HSE06-D3(BJ)//r²SCAN+rVV10 gives the etch step (*O)Si(OH)3 + H2O(g) + NH3(g) → *OH + NH3(g) + Si(OH)4(g) (H2O breaking the last Si-O back bond, with NH3 as the proton's relay; once the site has reacted with 2 H2O) on amorphous SiO2 with 4.1 OH per nm² (at the Si that starts bonded to O at 1.60, O at 1.61, O at 1.63 and O at 1.64 Å, whose 1.63 Å bond breaks, 1.45 nm² cell) (remark: one patch of a glass that a learned potential made; one site of one small amorphous model; the reference surface relaxed to a lower form; the surface is metastable, as it has a lower form) a theoretical band gap of the thin slab before the reaction step, including surface states of 7.47 eV, a highest occupied orbital energy of the initial slab on the absolute vacuum scale of -9.24 eV, a pre-reaction lowest unoccupied energy level of the slab with respect to vacuum of -1.77 eV, a theoretical thin-slab band gap including surface states after the reaction step and removal of any gaseous product of 7.36 eV, a highest occupied energy level of the slab relative to vacuum after the reaction step and removal of any gaseous product of -9.38 eV and a lowest unoccupied eigenvalue of the reacted slab, referenced to the vacuum level, with no gas-phase products present of -2.01 eV.